amorphous HfO2 on amorphous InGa3Zn2O8, O atom (bonded to 1 Zn at 1.93 Å and 2 Hf at 2.02 to 2.15 Å; 3.5 Å from the defect's centre; 1.9 Å into the amorphous HfO2 from the interface) at an O vacancy (charge 0; 1.1 Å into the amorphous HfO2 from the interface) in a stack | hybrid DFT (HSE06) (remark: one small model of the interface) | intrinsic-atomic-orbital (IAO) charge of O (ground state) -0.93 e
In2O3(001) (bixbyite, Ia-3) with an amorphous Al2O3 overlayer, O atom (bonded to 1 Fe at 2.07 Å and 3 In at 2.16 to 2.20 Å; bonded to the added Fe; 5.1 Å into the bixbyite In2O3 from the interface) at Fe on In's site with added H (charge +1; spin moment 5 μB; 3.8 Å into the bixbyite In2O3 from the interface) in a stack | hybrid DFT (HSE06) (remark: one small model of the interface) | intrinsic-atomic-orbital (IAO) charge of O (ground state) -0.88 e
SiO2 on (001)-oriented Si0.75Ge0.25 strained to match the silicon lattice, O atom (bonded to 2 Si at 1.65 to 1.66 Å with an angle of 147°; 2.5 Å from the defect's centre; 1.2 Å into the amorphous SiO2 from the interface) at a Si dangling bond (backed by two Si and one Ge, a model of the Pb1 centre) with added OH (charge 0; 0.2 Å into the amorphous SiO2 from the interface) in a stack | hybrid DFT (HSE06) (remark: one small model of the interface; the alloy is an ordered stand-in) | intrinsic-atomic-orbital (IAO) charge of O (ground state) -0.91 e
non-crystalline HfO2 layer over a non-crystalline SiO2 underlayer, O atom (bonded to 2 Si at 1.65 to 1.72 Å and 1 Hf at 2.40 Å; 3.5 Å from the defect's centre; 1.5 Å into the amorphous SiO2 from the interface) at interstitial H (charge +1; 0.9 Å into the amorphous SiO2 from the interface) in a stack | hybrid DFT (HSE06) (remark: one small model of the interface) | intrinsic-atomic-orbital (IAO) charge of O (ground state) -0.88 e
amorphous HfO2 on amorphous Al2O3, O atom (bonded to 4 Hf at 2.06 to 2.50 Å; 2.6 Å from the defect's centre; 4.3 Å into the amorphous HfO2 from the interface) at an O vacancy (charge 0; 5.1 Å into the amorphous HfO2 from the interface) in a stack | hybrid DFT (HSE06) (remark: one small model of the interface) | intrinsic-atomic-orbital (IAO) charge of O (ground state) -0.79 e
non-crystalline HfO2 layer over a non-crystalline In2O3 underlayer, O atom (bonded to 1 H at 0.97 Å and 3 In at 2.11 to 2.35 Å; bonded to the added H; 2.3 Å into the amorphous In2O3 from the interface) at an O vacancy with added NH (charge +5; spin moment 1 μB; 1.3 Å into the amorphous In2O3 from the interface) in a stack | hybrid DFT (HSE06) (remark: one small model of the interface; includes a wider rearrangement of the stack; atoms move off their sites; the passivant doesn't stay bonded at the defect) | intrinsic-atomic-orbital (IAO) charge of O (ground state) -0.74 e
model 2 of an amorphous SiO2 film on amorphous InGaZnO4, O atom (bonded to 2 Ga at 1.88 to 1.89 Å, 1 Zn at 2.04 Å and 1 In at 2.21 Å; 2.6 Å from the defect's centre; 2.2 Å into the amorphous InGaZnO4 from the interface) at an O vacancy with added F (charge +1; 4.0 Å into the amorphous InGaZnO4 from the interface) in a stack | hybrid DFT (HSE06) (remark: one small model of the interface; includes a wider rearrangement of the stack; atoms move off their sites) | intrinsic-atomic-orbital (IAO) charge of O (ground state) -0.90 e
Al2O3 on Al0.25Ga0.75N(0001), O atom (bonded to 3 Al at 1.84 to 1.86 Å; 2.7 Å from the defect's centre; 5.0 Å into the amorphous Al2O3 from the interface at the Ga face (0001) of Al0.25Ga0.75N) at an O vacancy (charge +2; 3.6 Å into the amorphous Al2O3 from the interface at the Ga face (0001) of Al0.25Ga0.75N) in a stack | hybrid DFT (HSE06) (remark: one small model of the interface; the glass has partly ordered; includes a wider rearrangement of the stack) | intrinsic-atomic-orbital (IAO) charge of O (ground state) -0.88 e